| formula | symmetry | system | method | remark | theoretical bandgap energy [eV] |
|---|---|---|---|---|---|
| TaW₄Mo₅ | #123 | - | SG4 | - | 0.00 |
| BaAg₂SiS₂Te₂ | #5 | (1 0 0) slab, 17.8 Å film | HSE12s | doubtful: the cells may differ in a second way, such as a distortion that only some of them made, so their differences needn't come from the stated change | 1.92 |